Computed values

We ran r2SCAN shifted to the HSE06 gap on monazite-type CaSO4 and found that its refractive index at 589 nm for light polarized along b is 1.66, its index of refraction at 589 nm almost perpendicular to the ab-plane is 1.67 and its refractive index at 589 nm for light polarized at 3° to a is 1.69. In the lab, CaSO4 (γ (soluble anhydrite), hexagonal, P6222) shows a refractive index of 1.505 (at 589 nm, in the basal plane, may retain under 0.05 H2O).
When Cu2Zn3 (space group Imma) is calculated with DFT (r2SCAN), the mean atoms-in-molecules (AIM) charge on Cu is -0.20 e and the mean atoms-in-molecules (AIM) charge on Zn is 0.14 e.
When Hf4FeNiP2 (space group Pm) is calculated with DFT (r2SCAN), the elastic tensor component C44 is 129 GPa, the elastic tensor component C55 is 92.4 GPa, the elastic tensor component C66 is 112 GPa, the elastic tensor component C15 is -9.2 GPa, the elastic tensor component C25 is 9.4 GPa and the elastic tensor component C35 is -11.0 GPa.
When MgSrSbF (space group P4/nmm, no. 129) is calculated with DFT (r2SCAN), the magnitude of e²qQ/h at the Mg site is 0.030 MHz, the position of the highest-frequency peak in the magnesium NQR spectrum is 0.009 MHz, the electric field gradient V_zz at Sb is 1.81 ×10²¹ V/m², the Sb quadrupolar asymmetry parameter η_Q is 0.00, the magnitude of e²qQ/h at the Sb site is 23.8 MHz and the position of the highest-frequency peak in the antimony NQR spectrum is 7.13 MHz.
When rubidium praseodymium erbium sulfide (Rb3PrEr2S6) (space group C2/m, no. 12) is calculated with r2SCAN+rVV10, the mean atoms-in-molecules (AIM) charge on Rb is 0.80 e, the mean atoms-in-molecules (AIM) charge on Pr is 1.97 e, the mean atoms-in-molecules (AIM) charge on Er is 1.98 e and the mean atoms-in-molecules (AIM) charge on S is -1.39 e.
We ran DFT (r2SCAN) on Ta4NiAs (space group I422) and found that its CIELAB lightness is 76, its a* coordinate in CIELAB color space is 2, its color parameter b* is -2 and its C*_ab is 2.
When CoP2O7 (space group P-1, no. 2) is calculated with r2SCAN+U, the E_form is -1.87 eV per atom.
When erbium manganese germanide (ErMn2Ge2) (space group I4/mmm, no. 139) is calculated with DFT (r2SCAN), the magnitude of e²qQ/h at the Ge site is 41.0 MHz and the position of the highest-frequency peak in the germanium NQR spectrum is 6.83 MHz.